hcp Fe [P6$_{3}$/mmc, hexagonal]; DFT-r2SCAN (remark: not an altermagnet); spin polarisation of a current along its best direction 0.00 %; largest altermagnetic splitting 0.00 eV; mean altermagnetic splitting 0.000 eV
Mn$_{3}$FeAl$_{11}$ [P1, triclinic], double counting: fixed, bands: r2scan, kelvin: 600; r2SCAN+DMFT at 600 K with a fixed double counting, paramagnetic; paramagnet's gap by DMFT 0.0 eV; lasting local moment by DMFT 1.36 μB; largest instantaneous local moment along one axis by DMFT 2.24 μB
Ta$_{2}$MoFe$_{6}$ [P6$_{3}$/mmc, hexagonal], double counting: fixed, bands: pbesol, kelvin: 600; PBEsol+DMFT at 600 K with a fixed double counting; magnetic ions' share of the states at the poorer edge of the gap by DMFT, taken as 0 if there is no gap or a wide band sets it 0.00 %
BeCN2 [R-3m]; G₀W₀@r2SCAN; least direct gap by G0W0 from r2SCAN 6.23 eV; excess of the least direct gap over the band gap by G0W0 from r2SCAN 1.54 eV